First-principles data

Ga6Te3SeS2, isolated sheet; DFT (r2SCAN); highest Γ-point phonon frequency of the simulation cell 308.3 cm^-1
ZrTiPt2Si4 (Pm); DFT (PBE); a-axis length 5.259 angstrom; lattice parameter b 4.056 angstrom; c lattice constant 5.750 angstrom
TaNb (P21/m); vdW-DF-C09; N(E) within ~0.2 eV of E_F 1.327 states/eV per atom
calcium nitride fluoride (R-3m), neutral N-site vacancy, 28-atom cell, from the pure elements; PBE+D3(BJ) (remark: doubtful: it includes the strain energy of another functional's geometry); energy of formation 3.73 eV
Ni4HfZrSi4 (Cmmm); SCAN; calculated energy gap 0.00 eV
YTiSi (P4/nmm); LAK; N(E) within ~0.4 eV of E_F 0.896 states/eV per atom
MoCr2Si6 (C222), neutral Cr on the Mo site, 36-atom cell, from the pure elements; DFT-LDA (remark: doubtful: it includes the strain energy of another functional's geometry); energy of formation 0.38 eV
H-lanthanum borate, (010) facet, 7.7 Å film; DFT (PBE); calculated energy gap 3.70 eV
poitevinite (H2CuSO5), O-site N (site 2 of 5), 10% N; r2SCAN0; calculated width of the largest electronic gap close to E_F 2.437 eV; calculated gap between the highest occupied and lowest unoccupied levels 2.307 eV; net μ_spin per cell 1 μ_B; max. atomic spin moment m_s 0.808 μ_B
MgZnGe2O6 (C2/c); DFT (r2SCAN) (remark: doubtful: it includes the strain energy of another functional's geometry); formation energy per atom -2.06 eV atom⁻¹
Zr2TaNbN4 (Pmm2), Sb substituting for Nb, 1 in 4; DFT (r2SCAN); substitutional energy 6.09 eV
Fe7Co (Im-3m), neutral Fe on the Co site, 32-atom cell; optB86b-vdW; N(E) within ~0.4 eV of E_F 0.861 states/eV per atom; DOS spin polarization near E_F 16.53 %; net μ_spin per cell 72.68 μ_B; max. atomic spin moment m_s 2.397 μ_B